Calculated properties

Q: What does rev-vdW-DF2 give for the reaction Ir(MeCp)(chd)* → Ir(cyclo[C(CH2)CHCHCHCH])(chd)* + H* on Ir(111) precovered with 3.7 NH per nm² (1.61 nm² cell, chd: 1,3-cyclohexadiene) (remark: this method missed its lab check on clean surfaces' barriers; the search may have missed a lower arrangement of the layer; any barrier to entering the layer is left out)?
A: The apparent activation energy relative to the gas-phase reactant is 0.17 eV.

Q: What does r2SCAN+rVV10//rev-vdW-DF2 give for the reaction SiH3N(CH3)2* → SiH2N(CH3)2* + H* on Co/Si-terminated CoSi(100) precovered with 1.3 iPr-amd per nm² (1.56 nm² cell, iPr-amd: N,N'-diisopropylacetamidinate) (remark: the same calculation in rev-vdW-DF2 missed its lab check on clean surfaces' barriers; the slab's lower magnetic state isn't used)?
A: The apparent activation energy relative to the gas-phase reactant is -1.36 eV.

Q: What does optB88-vdW//rev-vdW-DF2 give for HCOOH* → HCO* + OH* on Mo(110) precovered with 10.7 F atoms/nm² (surface cell area 1.12 nm²) (remark: the same calculation in rev-vdW-DF2 missed its lab check on clean surfaces' barriers; the layer has a lower arrangement that the search missed; the barrier may be too high, as the path starts above the reactants' lowest state; the layer rearranges into a higher form than its reference, and a lower one may exist; any barrier to entering the layer is left out)?
A: The apparent activation energy relative to the gas-phase reactant is -0.92 eV.

Q: What does optB88-vdW//rev-vdW-DF2 give for ligand dissociation AlH2(N(CH3)2)* → AlH2* + N(CH3)2* on the Al/Ir-terminated (110) facet of IrAl (remark: the same calculation in rev-vdW-DF2 missed its lab check)?
A: The apparent activation energy relative to the gas-phase reactant is -2.54 eV.

Q: What does rev-vdW-DF2 give for Zn(C2H5)Cl* dissociation into ZnCl* and C2H5* on Co(0001) (remark: this method missed its lab check; only an estimate, as no saddle converged; a reactant or product has no intact minimum)?
A: The apparent activation energy relative to the gas-phase reactant is -0.98 eV.

Task: estimate the RPBE//rev-vdW-DF2 result for the reaction RhCp(CO)2* → RhCp(CO)* + CO* on Rh(111) precovered with 1.3 (Cp) per nm² (surface cell area 1.57 nm²).
Answer: apparent activation energy relative to the gas-phase reactant -1.24 eV

Task: estimate the optB88-vdW//rev-vdW-DF2 result for the reaction HF* → F* + H* on Si-terminated tetragonal MoSi2(112) precovered with 14.5 F per nm² (surface cell area 1.24 nm²) (remark: the same calculation in rev-vdW-DF2 missed its lab check on clean surfaces' barriers; the layer has a lower arrangement that the search missed; the surface itself rearranges; the layer rearranges into a higher form than its reference, and a lower one may exist; may include a further rebuilding of the surface).
Answer: apparent activation energy relative to the gas-phase reactant 0.65 eV and ΔE_TS relative to the clean surface (gas-phase reference for both) 0.55 eV

Q: What does optB88-vdW//rev-vdW-DF2 give for the reaction Ru(acac)3* → Ru(acac)2* + acac* on Ru(0001) precovered with 3.8 NH per nm² (1.59 nm² cell, acac: acetylacetonate) (remark: the same calculation in rev-vdW-DF2 missed its lab check on clean surfaces' barriers; the barrier may be too high, as the path starts above the reactants' lowest state; any barrier to entering the layer is left out; DFT didn't follow the whole path)?
A: The apparent activation energy relative to the gas-phase reactant is -1.68 eV.

Task: estimate the rev-vdW-DF2 result for the reaction AlH2(acac)* → AlH2* + acac* on Al-terminated θ-CuAl2(001) (acac: acetylacetonate) (remark: this method missed its lab check; DFT didn't follow the whole path).
Answer: apparent activation energy relative to the gas-phase reactant -1.24 eV

Q: What does RPBE//rev-vdW-DF2 give for chlorine transfer from adsorbed SiCl3OCH(CH2N(CH3)2)(CH3) to the Si-terminated (111) face of NiSi2 (forming SiCl2OCH(CH2N(CH3)2)(CH3)* + Cl*)?
A: The apparent activation energy relative to the gas-phase reactant is 1.29 eV.

Q: What does r2SCAN+rVV10//rev-vdW-DF2 give for the dissociation of SiI3N(C(CH3)(NCH3))(CH3)* into Me-amd* and SiI3* on Si-terminated CoSi2(111) (Me-amd: N,N'-dimethylacetamidinate) (remark: the same calculation in rev-vdW-DF2 missed its lab check; only an estimate, as no saddle converged)?
A: The apparent activation energy relative to the gas-phase reactant is -0.27 eV.

Task: estimate the RPBE//rev-vdW-DF2 result for CH3CH2CH3* → CH3CH2CH2* + H* on Ni(111).
Answer: apparent activation energy relative to the gas-phase reactant 1.31 eV

Q: What does rev-vdW-DF2 give for the surface reaction SiH3OC(CH3)(CHC(CH3)(O))(ads) → acac(ads) + SiH3(ads) on PtSi(011) with Si termination (lattice parameters b < a < c) (acac: acetylacetonate) (remark: this method missed its lab check; the saddle is mainly another motion than the bond's breaking)?
A: The apparent activation energy relative to the gas-phase reactant is -1.38 eV.

Task: estimate the r2SCAN+rVV10//rev-vdW-DF2 result for the reaction CH3NH2* → CH3NH* + H* on Si-terminated NbSi2(10-12) (remark: the same calculation in rev-vdW-DF2 missed its lab check).
Answer: apparent activation energy relative to the gas-phase reactant -0.14 eV

Q: What does RPBE//rev-vdW-DF2 give for the reaction Al(CH3CH(CH2)CH3)3* → Al(CH3CH(CH2)CH3)2* + CH3CH(CH2)CH3* on Al-terminated γ-TiAl(110)?
A: The apparent activation energy relative to the gas-phase reactant is 0.59 eV.

Task: estimate the RPBE//rev-vdW-DF2 result for cleavage of hydrogen from surface-bound SiH2I2, with SiHI2 and H both staying adsorbed, on tetragonal WSi2(112) terminated by silicon.
Answer: apparent activation energy relative to the gas-phase reactant 0.46 eV

Q: What does rev-vdW-DF2 give for the dissociation of Al(CH3CH(CH3)O)(C2H5)2* into Al(C2H5)2* and CH3CH(CH3)O* on Al-terminated Al3Ti(110) (remark: this method missed its lab check; only an estimate, as no saddle converged; a reactant or product has no intact minimum)?
A: The apparent activation energy relative to the gas-phase reactant is -1.35 eV.

Task: estimate the RPBE//rev-vdW-DF2 result for the reaction SiH3I* → SiH2I* + H* on Si/Ti-terminated Ti5Si3(0001) (remark: its magnetic state may differ from rev-vdW-DF2's; the program warned about an electronic state; the barrier may be too low, as DFT didn't follow the whole path; it probably has a faster way to split).
Answer: apparent activation energy relative to the gas-phase reactant -1.45 eV

Task: estimate the rev-vdW-DF2 result for the dissociation of Al(iPr-AMD)I2* into AlI2* and iPr-AMD* on the Al/Co-terminated CoAl(110) surface (iPr-amd: N,N'-diisopropylacetamidinate) (remark: this method missed its lab check; only an estimate, as no saddle converged; further bonds break past the saddle).
Answer: apparent activation energy relative to the gas-phase reactant -0.10 eV

Task: estimate the rev-vdW-DF2 result for the reaction AlH3(N(CH3)3)* → AlH3* + N(CH3)3* on Al/Sc-terminated Al3Sc(111) precovered with 10.3 Sc per nm² (surface cell area 1.16 nm²) (remark: this method missed its lab check on clean surfaces' barriers; further bonds break past the saddle).
Answer: apparent activation energy relative to the gas-phase reactant -2.17 eV

Task: estimate the RPBE//rev-vdW-DF2 result for the surface reaction CH3CH(CH3)NC(CH3)NC(CH3)CH3_ads → CH3CH(CH3)NC(CH3)NC(CH2)CH3_ads + H_ads on NiAl(110), Al/Ni termination.
Answer: apparent activation energy relative to the gas-phase reactant 1.20 eV

Task: estimate the rev-vdW-DF2 result for the surface reaction SiH2I2* → SiHI2* + H* on the Ni-terminated δ-Ni2Si(100) surface (axes b < a < c) (remark: this method missed its lab check; it probably has a faster way to split).
Answer: apparent activation energy relative to the gas-phase reactant -2.46 eV

Task: estimate the RPBE//rev-vdW-DF2 result for SiCl3I* → SiCl2I* + Cl* on the Si-terminated C54-TiSi2(111) surface.
Answer: apparent activation energy relative to the gas-phase reactant 1.05 eV

Q: What does rev-vdW-DF2 give for the reaction Si2H6* → SiH3SiH2* + H* on Cu(111) (remark: this method missed its lab check; it probably has a faster way to split)?
A: The apparent activation energy relative to the gas-phase reactant is -0.85 eV.